Simulation summary

Within DFT (r2SCAN), an In atom (bonded to 5 O; 3.13 Å from the defect) at interstitial H (charge -1; as H on metal; nearest metals Ga at 1.8 Å, In at 1.9 Å, Ga at 2.7 Å, Zn at 3.0 Å and In at 3.1 Å) in InGaZnO4 (amorphous) (remark: not checked against measurements; a learned potential made the glass; usually not the lowest form at this charge; without the cell's charged background, about 0.2 eV higher per unit of positive charge; with the core hole its sign may differ) is found to have an initial-state In 1s binding-energy shift (relative to its element's mean in the defect-free film) of 0.62 eV and an initial-state In 1s binding-energy shift (relative to the same atom without the defect) of -0.03 eV. An In atom (bonded to 5 O; to 6 O without the defect; 2.44 Å from the defect) at interstitial H (charge +1; as a hydroxyl; nearest metals Zn at 2.3 Å, In at 2.4 Å, Ga at 2.5 Å, Zn at 2.7 Å and In at 3.0 Å) in amorphous In-Ga-Zn-O (In:Ga:Zn = 4:2:3) was studied in DFT (r2SCAN) (remark: not checked against measurements; a learned potential made the glass; includes a lasting rearrangement of the glass; without the cell's charged background, about 0.2 eV higher per unit of positive charge; with the core hole its sign may differ), where its initial-state In 1s binding-energy shift (relative to its element's mean in the defect-free film) equals -0.30 eV and its initial-state In 1s binding-energy shift (relative to the same atom without the defect) equals 0.15 eV. An In atom (bonded to 5 O; 3.72 Å from the defect) at an O vacancy holding two H (charge +2; as one H on metal and a hydroxyl; the missing O was bonded to 1 In and 3 Zn; nearest metals Zn at 1.8 Å, In at 2.0 Å, Zn at 2.4 Å, Zn at 2.4 Å and In at 3.6 Å) in amorphous In-Ga-Zn-O (In:Ga:Zn = 5:1:6) was studied in DFT (r2SCAN) (remark: not checked against measurements; a learned potential made the glass; includes a lasting rearrangement of the glass; without the cell's charged background, about 0.2 eV higher per unit of positive charge; with the core hole its sign may differ), where its initial-state In 1s binding-energy shift (relative to its element's mean in the defect-free film) equals 0.31 eV and its initial-state In 1s binding-energy shift (relative to the same atom without the defect) equals -0.03 eV. An In atom (neighbours O at 2.08, 2.14, 2.19, 2.19, 2.22 and 2.38 Å; nearest metal Zn at 3.18 Å) in amorphous In-Ga-Zn oxide (In:Ga:Zn = 2:1:1) (defect-free, quenched sample 1) was studied in DFT (r2SCAN) (remark: not checked against measurements; a learned potential made the glass), where its initial-state In 1s binding-energy shift (relative to its element's mean in the defect-free film) equals -0.26 eV. An In atom (with a share of the trapped electrons; neighbours O at 2.07, 2.22, 2.23 and 2.34 Å; H at 1.70 Å; nearest metal Ga at 2.88 Å; 1.7 Å from the defect) at an O vacancy holding one H (charge -1; as H on metal; the missing O was bonded to 4 In; nearest metals Ga at 1.6 Å, In at 2.2 Å, In at 2.3 Å, In at 2.6 Å and In at 3.7 Å) in amorphous InGaO_x (In/Ga = 3/1) was studied in DFT (r2SCAN) (remark: not checked against measurements; a learned potential made the glass; it may ionize in a larger cell; metals trap two of the electrons, and in HSE06 such forms are almost never as stable as charge +1; without the cell's charged background, about 0.2 eV higher per unit of positive charge; with the core hole its sign may differ), where its initial-state In 1s binding-energy shift (relative to its element's mean in the defect-free film) equals 0.68 eV and its initial-state In 1s binding-energy shift (relative to the same atom without the defect) equals 0.54 eV. Within DFT (r2SCAN), an In atom (bonded to 6 O; to 5 O without the defect; 2.48 Å from the defect) at interstitial H (charge +1; as a hydroxyl; nearest metals Zn at 2.3 Å, In at 2.5 Å, Zn at 2.7 Å, Zn at 2.7 Å and Zn at 2.8 Å) in amorphous InZnO_x (In/Zn = 1/3) (remark: not checked against measurements; a learned potential made the glass; includes a lasting rearrangement of the glass; without the cell's charged background, about 0.2 eV higher per unit of positive charge; with the core hole its sign may differ) is found to have an initial-state In 1s binding-energy shift (relative to its element's mean in the defect-free film) of -0.12 eV and an initial-state In 1s binding-energy shift (relative to the same atom without the defect) of 0.19 eV. An In atom (bonded to 6 O; 2.55 Å from the defect) at interstitial H (charge -1; as a hydroxyl; nearest metals Zn at 2.4 Å, Zn at 2.5 Å, In at 2.6 Å, In at 2.6 Å and In at 2.8 Å) in amorphous InZnO_x (In/Zn = 1/2) was studied in DFT (r2SCAN) (remark: not checked against measurements; a learned potential made the glass; it may ionize in a larger cell; metals trap two of the electrons, and in HSE06 such forms are almost never as stable as charge +1; includes a lasting rearrangement of the glass; without the cell's charged background, about 0.2 eV higher per unit of positive charge; with the core hole its sign may differ), where its initial-state In 1s binding-energy shift (relative to its element's mean in the defect-free film) equals 0.34 eV and its initial-state In 1s binding-energy shift (relative to the same atom without the defect) equals 0.07 eV. Within DFT (r2SCAN), an In atom (bonded to 6 O; 2.26 Å from the defect) at an O vacancy holding one H (charge +1; as H on metal; the missing O was bonded to 3 In and 1 Zn; nearest metals Zn at 2.2 Å, In at 2.2 Å, In at 2.3 Å, In at 2.3 Å and Zn at 3.4 Å) in amorphous InZnO_x (In/Zn = 2/1) (remark: not checked against measurements; a learned potential made the glass; without the cell's charged background, about 0.2 eV higher per unit of positive charge; with the core hole its sign may differ) is found to have an initial-state In 1s binding-energy shift (relative to its element's mean in the defect-free film) of -0.10 eV and an initial-state In 1s binding-energy shift (relative to the same atom without the defect) of -0.07 eV. An In atom (bonded to 5 O; 3.68 Å from the defect) at an O vacancy holding one H (charge -1; as H on metal; the missing O was bonded to 3 In and 1 Ga; nearest metals In at 2.2 Å, In at 2.2 Å, Ga at 2.6 Å, In at 2.9 Å and In at 3.0 Å) in amorphous In-Ga-Zn-O (In:Ga:Zn = 4:1:1) was studied in DFT (r2SCAN) (remark: not checked against measurements; a learned potential made the glass; metals trap two of the electrons, and in HSE06 such forms are almost never as stable as charge +1; includes a lasting rearrangement of the glass; without the cell's charged background, about 0.2 eV higher per unit of positive charge; with the core hole its sign may differ), where its initial-state In 1s binding-energy shift (relative to its element's mean in the defect-free film) equals 0.37 eV and its initial-state In 1s binding-energy shift (relative to the same atom without the defect) equals -0.18 eV. An In atom (bonded to 5 O and 1 H; to 6 O without the defect; 1.96 Å from the defect) at an O vacancy holding one H (charge -1; as H on metal; the missing O was bonded to 3 In; nearest metals In at 1.4 Å, In at 1.9 Å, In at 2.3 Å, In at 3.1 Å and In at 3.8 Å) in In2O3 (amorphous) was studied in DFT (r2SCAN) (remark: not checked against measurements; a learned potential made the glass; metals trap two of the electrons, and in HSE06 such forms are almost never as stable as charge +1; without the cell's charged background, about 0.2 eV higher per unit of positive charge; with the core hole its sign may differ), where its initial-state In 1s binding-energy shift (relative to its element's mean in the defect-free film) equals 0.29 eV and its initial-state In 1s binding-energy shift (relative to the same atom without the defect) equals 0.27 eV. Within DFT (r2SCAN), an In atom (bonded to 6 O; 3.44 Å from the defect) at interstitial H (charge +1; as a hydroxyl; nearest metals Zn at 2.3 Å, Zn at 2.5 Å, Ga at 2.5 Å, In at 2.9 Å and Ga at 3.0 Å) in amorphous In-Ga-Zn-O (In:Ga:Zn = 1:1:2) (remark: not checked against measurements; a learned potential made the glass; without the cell's charged background, about 0.2 eV higher per unit of positive charge; with the core hole its sign may differ) is found to have an initial-state In 1s binding-energy shift (relative to its element's mean in the defect-free film) of 0.02 eV and an initial-state In 1s binding-energy shift (relative to the same atom without the defect) of 0.03 eV. Within DFT (r2SCAN), an In atom (bonded to 6 O; 2.65 Å from the defect) at an O vacancy holding two H (charge +2; as one H on metal and a hydroxyl; the missing O was bonded to 4 In; nearest metals In at 2.1 Å, In at 2.2 Å, In at 2.3 Å, In at 2.3 Å and In at 3.4 Å) in amorphous In-Ga-Zn-O (In:Ga:Zn = 10:1:1) (remark: not checked against measurements; a learned potential made the glass; without the cell's charged background, about 0.2 eV higher per unit of positive charge; with the core hole its sign may differ) is found to have an initial-state In 1s binding-energy shift (relative to its element's mean in the defect-free film) of -0.13 eV and an initial-state In 1s binding-energy shift (relative to the same atom without the defect) of 0.42 eV. An In atom (bonded to 6 O; 2.60 Å from the defect) at interstitial H (charge +1; as a hydroxyl; nearest metals In at 2.6 Å, In at 2.7 Å, In at 2.8 Å, Ga at 2.8 Å and In at 2.9 Å) in amorphous In-Ga-Zn oxide (In:Ga:Zn = 3:1:2) was studied in DFT (r2SCAN) (remark: not checked against measurements; a learned potential made the glass; without the cell's charged background, about 0.2 eV higher per unit of positive charge; with the core hole its sign may differ), where its initial-state In 1s binding-energy shift (relative to its element's mean in the defect-free film) equals -0.02 eV and its initial-state In 1s binding-energy shift (relative to the same atom without the defect) equals 0.25 eV. An In atom (bonded to 4 O and 1 H; to 5 O without the defect; 2.15 Å from the defect) at an O vacancy holding one H (charge +1; as H on metal; the missing O was bonded to 1 In and 3 Zn; nearest metals Zn at 1.9 Å, Zn at 2.0 Å, In at 2.4 Å, Zn at 2.8 Å and Zn at 3.1 Å) in amorphous InZnO_x (In/Zn = 1/5) was studied in DFT (r2SCAN) (remark: not checked against measurements; a learned potential made the glass; without the cell's charged background, about 0.2 eV higher per unit of positive charge; with the core hole its sign may differ), where its initial-state In 1s binding-energy shift (relative to its element's mean in the defect-free film) equals 0.40 eV and its initial-state In 1s binding-energy shift (relative to the same atom without the defect) equals 0.27 eV. Within DFT (r2SCAN), an In atom (bonded to 5 O; 2.72 Å from the defect) at interstitial H (charge -1; as H on metal; nearest metals In at 1.9 Å, In at 2.0 Å, In at 2.7 Å, In at 2.9 Å and In at 3.4 Å) in amorphous In-Zn oxide (In:Zn = 5:1) (remark: not checked against measurements; a learned potential made the glass; usually not the lowest form at this charge; includes a lasting rearrangement of the glass; without the cell's charged background, about 0.2 eV higher per unit of positive charge; with the core hole its sign may differ) is found to have an initial-state In 1s binding-energy shift (relative to its element's mean in the defect-free film) of 0.32 eV and an initial-state In 1s binding-energy shift (relative to the same atom without the defect) of 0.27 eV. An In atom (bonded to 6 O; 3.78 Å from the defect) at interstitial H (charge -1; as H on metal; nearest metals Zn at 1.6 Å, In at 2.0 Å, Zn at 2.8 Å, Zn at 3.5 Å and Zn at 3.6 Å) in amorphous In-Ga-Zn oxide (In:Ga:Zn = 2:1:2) was studied in DFT (r2SCAN) (remark: not checked against measurements; a learned potential made the glass; usually not the lowest form at this charge; without the cell's charged background, about 0.2 eV higher per unit of positive charge; with the core hole its sign may differ), where its initial-state In 1s binding-energy shift (relative to its element's mean in the defect-free film) equals 0.10 eV and its initial-state In 1s binding-energy shift (relative to the same atom without the defect) equals 0.03 eV.